LDA predicts that Pb2BaO3 (Immm) has a lowest optical phonon at the zone centre (negative if imaginary) of -218.4 cm⁻¹.

BEEF-vdW gives Fe2CaSi2 (Fmmm) (remark: doubtful) a volume of 15.4 Å³ per atom.

PBEsol gives IrRuTiMg (F-43m) ((111)-plane biaxial strain: -2%) (remark: without LO-TO splitting) a highest zone-center phonon frequency of 370 cm⁻¹.

PET-OMat-S (machine-learned potential) predicts that CrAs2 (C2/m) (remark: without LO-TO splitting) has a highest zone-center phonon frequency of 332 cm⁻¹.